{"formula": "tetragonal Ta4MoC4", "sg": "I4/m", "xc": "r2SCAN", "Mo NQCC (absolute value) [MHz]": 2.00, "highest NQR transition frequency for Mo [MHz]": 0.600, "carbon electric field gradient (V_zz) [×10²¹ V/m²]": -0.39, "asymmetry parameter η of the C EFG tensor": 0.38}
{"formula": "Y2NiRh", "sg": "P4/mmm", "xc": "r2SCAN", "yttrium electric field gradient (V_zz) [×10²¹ V/m²]": -2.47, "asymmetry parameter η of the Y EFG tensor": 0.73, "nickel electric field gradient (V_zz) [×10²¹ V/m²]": 0.03, "rhodium electric field gradient (V_zz) [×10²¹ V/m²]": -0.93, "asymmetry parameter η of the Rh EFG tensor": 0.00}
{"formula": "orthorhombic BaPdSb2", "sg": "Cmcm", "xc": "r2SCAN+rVV10", "5p-projected electron count per Ba site in the occupied bands": 6.0, "occupied Ba 5p band centre relative to E_F [eV]": -13.77, "4d-projected electron count per Pd site in the occupied bands": 9.4, "occupied Pd 4d band centre relative to E_F [eV]": -3.42, "5s-projected electron count per Sb site in the occupied bands": 1.7, "occupied Sb 5s band centre relative to E_F [eV]": -9.42}
{"formula": "SrPt2CuGa", "sg": "I-4m2", "xc": "r2SCAN", "remark": "metallic, and in good metals electrons carry most of the heat", "K/μ": 4.01, "longitudinal wave speed c_L [km s⁻¹]": 3.69, "speed of sound (transverse waves) [km s⁻¹]": 1.60, "average sound speed v_avg [km s⁻¹]": 1.80, "θ_Debye [K]": 200, "minimum lattice contribution to the thermal conductivity [W/(m K)]": 0.53}
{"formula": "Ba2CuZnO2Se2", "sg": "P3m1", "xc": "r2SCAN + SOC", "orbital moment μ_L of Cu for spins parallel to the c axis [μB]": 0.019, "orbital magnetic moment of copper with spins along the a axis [μB]": 0.050}
{"formula": "tetragonal TiVCrFe", "sg": "P4mm", "xc": "r2SCAN", "mean combined spin moment of each V atom and the polarization it induces [μB]": 1.41, "mean combined spin moment of each Cr atom and the polarization it induces [μB]": 1.42, "mean combined spin moment of each Fe atom and the polarization it induces [μB]": 1.15}
{"formula": "trigonal ordered Sr0.5Ca0.5PdP", "sg": "P-3m1", "xc": "r2SCAN", "R at λ = 450 nm [%]": 40, "R at λ = 550 nm [%]": 49, "R at λ = 633 nm [%]": 50, "R at λ = 650 nm [%]": 48}
{"formula": "rhombohedral Cs2Mo15S19", "sg": "R-3c", "xc": "r2SCAN", "5p-projected electron count per Cs site in the occupied bands": 6.0, "occupied Cs 5p band centre relative to E_F [eV]": -8.22, "4d-projected electron count per Mo site in the occupied bands": 5.1, "occupied Mo 4d band centre relative to E_F [eV]": -2.64, "3p-projected electron count per S site in the occupied bands": 4.5, "occupied S 3p band centre relative to E_F [eV]": -3.62}
{"formula": "orthorhombic CuS2F", "sg": "C2221", "xc": "r2SCAN+rVV10", "shear modulus G [GPa]": 23.7, "Young's modulus (Y) [GPa]": 61.2, "Poisson's ratio ν": 0.29, "calculated density [g/cm^3]": 3.87, "bulk modulus [GPa]": 30.9, "Ranganathan–Ostoja-Starzewski anisotropy index": 5.8}
{"formula": "triclinic AgCu6VMo5O24", "sg": "P1", "xc": "r2SCAN", "V–O nearest-neighbor distance [Å]": 1.62, "Mo–O nearest-neighbor distance [Å]": 1.71, "Cu–O nearest-neighbor distance [Å]": 1.89, "Ag–O nearest-neighbor distance [Å]": 2.22}
{"formula": "tetragonal potassium tetraperoxovanadate", "sg": "I-42m", "xc": "r2SCAN", "d_NN(O–O) [Å]": 1.45, "V–O nearest-neighbor distance [Å]": 1.89, "K–O nearest-neighbor distance [Å]": 2.66}
{"formula": "tetragonal NiPd4Pt4", "sg": "I4/mmm", "xc": "r2SCAN", "DOS at E_F with SOC [per eV per atom]": 1.23}
{"formula": "Ti4CN", "sg": "P2/m", "xc": "r2SCAN", "unscreened Drude plasma frequency ħω_p [eV]": 3.46, "smallest principal value of unscreened ħω_p [eV]": 3.14, "lowest plasmon frequency [eV]": 16.21, "solar absorptance α_s (opaque) [%]": 51, "T_lum (film thickness 10 nm) [%]": 30, "width of the photon-energy range with hyperbolic dispersion [eV]": 0.00}
{"formula": "VCo2Ga3", "sg": "P4/mmm", "xc": "r2SCAN", "remark": "With all its spins parallel, the crystal lies 45 meV per spin above this order in r2SCAN, which is far less than in the model. So its spins don't follow the model, and none of these values can be relied on", "mean combined spin moment of each V atom and the polarization it induces [μB]": 1.74, "mean combined spin moment of each Co atom and the polarization it induces [μB]": 0.68}
{"formula": "tetragonal Ti2VGaC", "sg": "P4/mmm", "xc": "r2SCAN", "CIELAB lightness L*": 76, "colour parameter a*": -1, "CIELAB b*": -5, "chroma C*": 5}
{"formula": "orthorhombic BaSrSnSe4", "sg": "Ama2", "xc": "r2SCAN+rVV10", "electron effective mass m* [m₀]": 0.58}
{"formula": "tetragonal Sr2RhIr3Ga4", "sg": "P-4m2", "xc": "r2SCAN", "4p-projected electron count per Ga site in the occupied bands": 2.1, "occupied Ga 4p band centre relative to E_F [eV]": -3.19}
{"formula": "trigonal TlCaMnBr6", "sg": "P-3", "xc": "r2SCAN+U+rVV10", "conduction-band density-of-states effective mass [m₀]": 2.4, "N_c at room temperature [cm^-3]": 9e+19, "splitting between the lowest CB and the next like-spin CB [eV]": 3.32, "m_h* [m₀]": 2.2, "m_dh* [m₀]": 6.7, "hole effective density of states (Nv) at room temperature [cm^-3]": 4.3e+20}
{"formula": "monoclinic KGaH3BP2O10", "sg": "C2/c", "xc": "r2SCAN", "band gap pressure coefficient [meV/GPa]": 95.0, "calculated bandgap volume deformation potential α_V [eV]": -6.17, "calculated change in the smallest direct energy gap per unit volumetric strain [eV]": -6.17, "bulk modulus [GPa]": 65.0}
{"formula": "triclinic C9H7BrCuN3O2", "sg": "P-1", "xc": "r2SCAN+rVV10", "band gap pressure coefficient [meV/GPa]": -59.6, "calculated bandgap volume deformation potential α_V [eV]": 0.97, "calculated change in the smallest direct energy gap per unit volumetric strain [eV]": 0.97, "bulk modulus [GPa]": 16.2}
{"formula": "SrCaAl4", "sg": "F-43m", "xc": "r2SCAN", "wavelength of the reflectance dip [nm]": 520, "R at the reflectance dip [%]": 50}
{"formula": "tetragonal Nb4Ir5In", "sg": "P4/mmm", "xc": "r2SCAN", "mean imaginary part of the interband dielectric function from 800 to 2500 nm": 25}
{"formula": "tetragonal La2AgZn3Ga4", "sg": "P-4m2", "xc": "r2SCAN", "unscreened Drude plasma frequency ħω_p [eV]": 4.77, "smallest principal value of unscreened ħω_p [eV]": 4.24, "lowest plasmon frequency [eV]": 13.09, "negative of the ratio of the real to the imaginary part of the permittivity at 633 nm": 0.08, "solar absorptance α_s (opaque) [%]": 39, "T_lum (film thickness 10 nm) [%]": 21}
{"formula": "Mg3GaBi2", "sg": "C2/m", "xc": "r2SCAN+rVV10", "volume-normalized absorption cross section of a small nanosphere in water (400–700 nm) [μm²/μm³]": 9.2, "volume-normalized absorption cross section of a small nanosphere in water (700–1350 nm) [μm²/μm³]": 4.1}
{"formula": "Zr2In3", "sg": "Fdd2", "xc": "r2SCAN", "ε″ (interband, 3 eV)": 15, "ε″ (interband, 5 eV)": 13}
{"formula": "CrSb2", "sg": "Pnnm", "xc": "r2SCAN", "elastic tensor component C44 [GPa]": 30.0, "elastic tensor component C55 [GPa]": 52.6, "elastic tensor component C66 [GPa]": 62.9}
{"formula": "C8H8CuN2O6", "sg": "P21/c", "xc": "r2SCAN+rVV10", "Cu atomic magnetic moment μ(Cu) [μB]": 0.71}
{"formula": "monoclinic Ti8GeBi2", "sg": "C2/m", "xc": "r2SCAN", "⟨q_Bader⟩(Ti) [e]": 0.55, "⟨q_Bader⟩(Ge) [e]": -1.61, "⟨q_Bader⟩(Bi) [e]": -1.38}
{"formula": "orthorhombic CaPdGe", "sg": "Pnma", "xc": "r2SCAN", "ε″ (interband, 0.5 eV)": 73, "ε″ (interband, 0.75 eV)": 40, "ε″ (interband, 1 eV)": 28, "ε″ (interband, 1.25 eV)": 21, "ε″ (interband, 1.5 eV)": 13, "ε″ (interband, 2 eV)": 6.9}
{"formula": "tetragonal CaNiAl5", "sg": "P4/mmm", "xc": "r2SCAN", "ε″ (interband, 0.5 eV)": 24, "ε″ (interband, 0.75 eV)": 28, "ε″ (interband, 1 eV)": 22, "ε″ (interband, 1.25 eV)": 23, "ε″ (interband, 1.5 eV)": 30, "ε″ (interband, 2 eV)": 26}
{"formula": "monoclinic Rb3La2YS6", "sg": "C2/m", "xc": "r2SCAN+rVV10 shifted to the HSE06 gap", "direct absorption onset at α = 1 μm⁻¹ [eV]": 3.72, "calculated absorption threshold measured from the band-gap energy [eV]": 0.31, "direct absorption onset at α = 10 μm⁻¹ [eV]": 3.85, "α_direct at λ = 589 nm [per μm]": 0.00, "ideal solar cell efficiency for a 0.5 μm thick absorber with direct absorption only [%]": 0.5}
{"formula": "cubic Zn7Al", "sg": "Fm-3m", "xc": "r2SCAN", "Zn–Al nearest-neighbor distance [Å]": 2.74, "d_NN(Zn–Zn) [Å]": 2.74}